formula  space group  case  experiment  functional  remark  result
BiSb3Te6  Cm  Ti_Sb defect (site 2 of 3), 1-in-9 replacement  -  PET-OMat-S+D3(BJ) (machine-learned potential)  -  substitution energy E_sub -1.09 eV
Si3Ge  P-4m2  As_Si defect (next to 2 Ge and 2 Si), 1-in-24 replacement  -  PET-OMAD-S (machine-learned potential)  -  substitution energy E_sub 0.40 eV
CoPtSi2  Pmc2_1  -  -  DFT-PBEsol  -  volume 13.1 Å³/atom
Bi2Sb2SeS2Te3  -  sheet  -  DFT-PBE  -  E_vac − E_VBM 5.38 eV
HfZrS4  C2/m  sheet, 2 layers  -  optB88-vdW  -  CBM depth below vacuum 5.57 eV
LiOsO3  R-3c  -  -  DFT-PBE  doubtful: it includes the strain energy of another functional's geometry  formation energy per atom -1.37 eV/atom
SnSi7C6Ge2  Pm  Fe_Si defect (site 6 of 7), 7.14% Fe-doped  -  DFT-PBEsol  -  unit-cell parameter a 5.841 Å; b-axis length 3.196 Å; length of lattice vector c 11.29 Å; ⟨dNN⟩ (dopant site, 2-fold coordination) 1.923 Å; relative change in mean atomic volume -1.052 %
α-Hg2MoO4  -  sheet, 1L nanosheet  -  r²SCAN+rVV10  -  mean NN distance 1.904 Å; distance between the outermost atomic planes 4.535 Å; unit-cell parameter a 4.876 Å; b-axis length 8.012 Å
SrAl2Si2  P-3m1  neutral Sr interstitial, 30-atom cell, from the pure elements  -  PET-MAD-S 1.6 (machine-learned potential)  -  energy of formation 2.10 eV
(1 1 0)-oriented zinc-blende HgSe surface  F-43m  film 10.9 angstroms in thickness  HgSe (F-43m): ionisation energy 5.8 eV (photoelectric threshold)  rSCAN  -  E_vac − E_VBM 5.57 eV
CaCrF4  I4/mcm  neutral Cr vacancy, 24-atom cell  -  BLYP  -  total magnetic moment per cell 10 μB; maximum atom-resolved spin moment 2.962 μB
(1 1 0)-oriented AgO4I surface  I-42m  film 14.7 angstroms in thickness  -  DFT (r2SCAN)  -  E_vac − E_VBM 6.94 eV
RhO2  P4_2/mnm  In_Rh defect, 1-in-8 replacement  -  optB86b-vdW  doubtful: it includes the strain energy of another functional's geometry  substitution energy E_sub -0.46 eV
Ba5Sn3  Fmmm  In_Sn defect (8-fold site), 1-in-12 replacement  -  DFT-PBE  doubtful: it includes the strain energy of another functional's geometry  substitution energy E_sub 0.82 eV
(1 1 0)-oriented rock-salt NiO surface  -  film 4.3 angstroms in thickness  NiO (NaCl type, Fm-3m): work function 5.55 eV  rev-vdW-DF2  doubtful  WF 4.96 eV
Ru4Rh  P6_3/mmc  -  -  DFT-PBE  -  DOS within ~0.4 eV of EF 0.981 states/eV per atom
SnSiO4  C222_1  -  -  DFT-PBEsol  -  electron band mass 0.54 mₑ
(1 1 0)-oriented chalcopyrite NaPN2 surface  I-42d  film 7.0 angstroms in thickness  -  DFT (r2SCAN)  doubtful: it includes the strain energy of another functional's geometry  surface formation energy 1.54 J/m2
SnGeBi4Te8  P-1  sheet, 2 layers  -  HSE06@PBE  -  CBM depth below vacuum 4.25 eV
Ni3Al4  C2/m  -  -  DFT-PBE  -  formation energy per atom -0.41 eV/atom
MnInV2O8  C2/m  -  -  DFT (r2SCAN)  doubtful: the run may have ended in a false, metastable or unconverged electronic or spin state  magnetization M 0.20 μB/atom
ThSi2-type BaGe2  I41/amd  (110) surface, 6.7 Å film  -  DFT-PBE  doubtful: it includes the strain energy of another functional's geometry  surface formation energy 0.52 J/m2
SnPS3  R-3  sheet, 1L nanosheet  -  rev-vdW-DF2  -  formation energy per atom -0.37 eV/atom
ZrSiSe  P4/nmm  -  -  MACE-MPA-0+D3(BJ) (machine-learned potential)  -  formation energy per atom -1.21 eV/atom
CdMgBr2I2  Pmm2  Te_I defect (next to 2 Cd), 1-in-8 replacement  -  PET-OMat-S+D3(BJ) (machine-learned potential)  -  substitution energy E_sub 1.86 eV
HfNbCN  R3m  V_C^{0} defect, 28-atom supercell, referenced to the pure elements  -  DFT (r2SCAN)  -  energy of formation 1.98 eV
trigonal Cs3Sb2Cl9  P321  Te_Cl defect (5-fold site), 1-in-18 replacement  -  DFT-PBEsol  -  unit-cell parameter a 7.701 Å; length of lattice vector c 9.226 Å; ⟨dNN⟩ (dopant site, 2-fold coordination) 2.862 Å; relative change in mean atomic volume 3.062 %
(11-20)-oriented Mg3ZnO4 surface  R-3m  film 7.5 angstroms in thickness  -  hybrid DFT (HSE06)  -  calculated minimum direct energy gap 2.806 eV
CaB2C2  I4/mcm  -  -  DFT-PBE  -  volume 10.7 Å³/atom
(1 0 1)-oriented Bi2O2Te surface  I4/mmm  film 3.8 angstroms in thickness  -  MACE-MPA-0 (machine-learned potential)  -  surface formation energy 0.37 J/m2
Cd4HgTe2Se3  Cm  -  -  DFT (r2SCAN)  -  mean bond length at the Te site for 4-fold coordination 2.820 Å; mean bond length at the Se site for 4-fold coordination 2.680 Å
FeCl2  R-3m  sheet, 2 layers thick  -  rev-vdW-DF2  -  mean NN distance 2.449 Å; distance between the outermost atomic planes 8.726 Å; average spacing between adjacent layers 5.902 Å